DFT results

When the gallium iridium oxide GaIrO₃ (R3̄, rhombohedral) is calculated with a fit to the RPA's screening (on r2SCAN's bands), the screening parameter is 1.49 Å⁻¹.

We ran a fit to the RPA's screening (on r2SCAN's bands) on GeS₂ (I4̄2d, tetragonal) and found that its screening parameter is 1.21 Å⁻¹.

We ran a fit to the RPA's screening (on r2SCAN's bands) on V2W3O14 (R-3m) and found that its screening parameter is 1.25 Å⁻¹.

We ran a fit to the RPA's screening (on r2SCAN's bands) on Y2Te3 (R-3m) and found that its screening parameter is 1.18 Å⁻¹.

When cubic KTaO₃ is calculated with a fit to the RPA's screening (on r2SCAN's bands), the screening parameter is 1.40 Å⁻¹.

When Al₃SbTe₃ (R3m, rhombohedral) is calculated with a fit to the RPA's screening (on r2SCAN's bands), the screening parameter is 1.14 Å⁻¹.

When β-Li₃BN₂ is calculated with a fit to the RPA's screening (on r2SCAN's bands), the screening parameter is 1.30 Å⁻¹.

We ran a fit to the RPA's screening (on r2SCAN's bands) on Rb₆K₂Na₃InAl₄F₂₄ (R3̄m, rhombohedral) and found that its screening parameter is 1.39 Å⁻¹.

When LiSr₃Ca₂YMg₁₁N₁₂ (Cm, monoclinic) is calculated with a fit to the RPA's screening (on r2SCAN's bands), the screening parameter is 1.31 Å⁻¹.

When the magnesium phosphide MgP₂ (P4₁2₁2, tetragonal) is calculated with a fit to the RPA's screening (on r2SCAN's bands), the screening parameter is 1.16 Å⁻¹.

When the calcium copper selenide CaCu₂Se₂ (P3̄m1, trigonal) is calculated with a fit to the RPA's screening (on r2SCAN's bands), the screening parameter is 1.30 Å⁻¹.

When the cesium aluminum telluride CsAlTe₂ (I4̄2d, tetragonal) is calculated with a fit to the RPA's screening (on r2SCAN's bands), the screening parameter is 1.11 Å⁻¹.

We ran a fit to the RPA's screening (on r2SCAN's bands) on Tl₃HgCdTa₃O₁₄ (C2/c, monoclinic) and found that its screening parameter is 1.35 Å⁻¹.

When Rb₄Sr₂ZrNbO₇N (P1, triclinic) is calculated with a fit to the RPA's screening (on r2SCAN's bands), the screening parameter is 1.30 Å⁻¹.

When the thallium aluminum fluoride Tl₂AlF₅ (P4/mmm, tetragonal) is calculated with a fit to the RPA's screening (on r2SCAN's bands), the screening parameter is 1.25 Å⁻¹.

When the barium lutetium selenide BaLu₂Se₄ (Pnma, orthorhombic) is calculated with a fit to the RPA's screening (on r2SCAN's bands), the screening parameter is 1.24 Å⁻¹.